Crystal & Symmetry & System & Method & Remark & Result \\
\hline
monoclinic silicon monoarsenide & C2/m & - & r2SCAN+SOC & The undoped crystal's own electrons and holes change the coefficient by 10 μV/K or more up to 10¹⁸ per cm³ at 900 K, and the second set's often at heavier doping and lower temperature too. Those values hang on the gap, and on giving electrons and holes the same relaxation time. r2SCAN usually makes a gap too narrow. HSE06 gives these bands a gap of 1.51 eV & intrinsic σ/τ along the most conductive axis at 600 K 0.00013 ×10¹⁸ per Ω m s; intrinsic σ/τ along the most conductive axis at 900 K 0.011 ×10¹⁸ per Ω m s; intrinsic conductivity per relaxation time σ/τ at 600 K along the second most conductive axis 9.9e-05 ×10¹⁸ per Ω m s; intrinsic conductivity per relaxation time σ/τ at 900 K along the second most conductive axis 0.0095 ×10¹⁸ per Ω m s; intrinsic conductivity per relaxation time σ/τ at 600 K along the least conductive axis 7.3e-05 ×10¹⁸ per Ω m s; intrinsic conductivity per relaxation time σ/τ at 900 K along the least conductive axis 0.0052 ×10¹⁸ per Ω m s \\
orthorhombic SrMgSn & Pnma & CB electrons & r2SCAN+SOC & The undoped crystal's own electrons and holes change the coefficient by 10 μV/K or more up to 10²⁰ per cm³ at 300 K, up to 10²⁰ at 600 K and up to 10²⁰ at 900 K, and the second set's often at heavier doping and lower temperature too. Those values hang on the overlap, and on giving electrons and holes the same relaxation time. r2SCAN can close a real gap. HSE06 gives these bands no gap & highest power factor normalised by the relaxation time at 300 K 13 ×10¹⁰ W/(m K² s); highest power factor normalised by the relaxation time at 600 K 35 ×10¹⁰ W/(m K² s); highest power factor normalised by the relaxation time at 900 K 58 ×10¹⁰ W/(m K² s) \\
monoclinic HgBeS$_{2}$ & Cm & - & DFT (r2SCAN) & - & ε$_{s}$ 14.4 \\
SrIr2B2 & Fddd & - & HSE06+SOC & - & intrinsic carrier concentration n$_{i}$ at T = 300 K 6.9e+20 cm⁻³; intrinsic carrier concentration n$_{i}$ at T = 600 K 7.2e+20 cm⁻³; intrinsic carrier concentration n$_{i}$ at T = 900 K 7.9e+20 cm⁻³ \\